First-principles data

Calculations on CoSc2Ge2 in C2/m, #12 with r2SCAN yield a magnetization M of 0.00 Bohr magnetons per atom.

With r2SCAN, we obtain for Ti5Fe4Pd in P4/mmm a magnetization M of 0.00 Bohr magnetons per atom.

Calculations on IrTa8Ti2 in C2/m, #12 with r2SCAN yield a magnetization M of 0.00 Bohr magnetons per atom.

With r2SCAN, we obtain for Zr4C2Se in R-3m, #166 a magnetization M of 0.04 Bohr magnetons per atom.